compound & space group & functional & unscreened Drude plasma energy [eV] & minimum unscreened ħω_p over polarizations [eV] & plasmonic figure of merit −ε′/ε″ at 633 nm & solar absorptance at zero transmittance [%] & daylight transmission at 10 nm thickness [%] & bandwidth of hyperbolic dispersion [eV] \\
\hline
MgPd$_{8}$Al$_{2}$ & Immm & DFT (r2SCAN) & 4.10 & 3.70 & 0.29 & 36 & 24 & 0.00 \\